Computed values

GeSi7 (R-3m), +2.4% biaxial strain in the (0001) plane; r2SCAN; relative change in the (0001) interplanar spacing: -0.974 %
C7 Si4 Ti3 (R3m, #160), biaxially strained by +1.6% in the (0001) plane; r2SCAN; relative change in the (0001) interplanar spacing: -0.698 %
Ag2 Cu3 Ru1 (P3m1, #156), biaxially strained by -1.2% in the (0001) plane; PBEsol; relative change in the (0001) interplanar spacing: 0.890 %
Ag1 Ni1 S2 (P6₃/mmc, #194), biaxially strained by +2.25% in the (0001) plane; r2SCAN; relative change in the (0001) interplanar spacing: -0.948 %
Bi1 Cd1 Sb1 Zn2 (P3̄m1, #164), biaxially strained by -0.5% in the (0001) plane; r2SCAN; relative change in the (0001) interplanar spacing: 0.382 %
B1 C2 V6 (R3̄, #148), biaxially strained by -1% in the (0001) plane; r2SCAN; relative change in the (0001) interplanar spacing: 0.415 %
MnCo4In3 (R-3m), +1% biaxial strain in the (0001) plane; PBEsol; relative change in the (0001) interplanar spacing: -0.624 %
Ga2 In2 Se1 Te3 (R3m, #160), biaxially strained by -1.2% in the (0001) plane; r2SCAN; relative change in the (0001) interplanar spacing: 0.970 %